r2SCAN gives a (20-23)-oriented CaAs2O6 surface (space group #193) a surface energy of 1.0 J/m^2.
r2SCAN+rVV10 gives the (110) surface of Sb2O3 (space group Pccn) a surface energy of 0.3 J/m^2.
r2SCAN+rVV10 predicts that a (010)-oriented Pd2K2RbCsP4 surface (space group #38) has a surface energy of 0.5 J/m^2.
r2SCAN gives a (001)-oriented TaAgSi2O7 surface (space group #100) a surface energy of 0.7 J/m^2.
r2SCAN gives a (310)-oriented SiC surface (space group #61) a surface energy of 2.6 J/m^2. As measured, SiC (phase not stated) has a mean surface energy of 2.8 J/m² (ceramic).
r2SCAN+rVV10 gives a (021)-oriented Sn8Si4TeSe5S10 surface (space group #1) a surface energy of 0.3 J/m^2.
r2SCAN predicts that the (112) surface of ZrNi2B2C (space group I4/mmm) (no spin) has a surface energy of 1.8 J/m^2.
r2SCAN predicts that the (001) surface of Bi4In8Ga4O21 (space group Cm) has a surface energy of 0.6 J/m^2.
r2SCAN predicts that a (001)-oriented Mg2YSi2 surface (space group #123) has a surface energy of 1.1 J/m^2.
r2SCAN+rVV10 gives a (10-11)-oriented Ru3Ti3SiP2 surface (space group #189) a surface energy of 2.6 J/m^2.
r2SCAN+rVV10 gives the (010) surface of Ga2Te5 (space group Pnnm) (remark: may be polar) a surface energy of 0.7 J/m^2.
r2SCAN+rVV10 predicts that a (14-52)-oriented Bi3Pb4 surface (space group #176) has a surface energy of 0.5 J/m^2.
r2SCAN predicts that the (301) surface of FeNiAs6 (space group Pn-3) (no spin) has a surface energy of 1.2 J/m^2.
r2SCAN predicts that a (01-18)-oriented Tc2Cr3C4 surface (space group #160) (non-spin-polarized) has a surface energy of 3.4 J/m^2.
r2SCAN gives the (102) surface of Cu2SCl (space group I-42d) a surface energy of 0.3 J/m^2.
r2SCAN predicts that a (310)-oriented Ta2PaB3O12 surface (space group #15) has a surface energy of 0.7 J/m^2.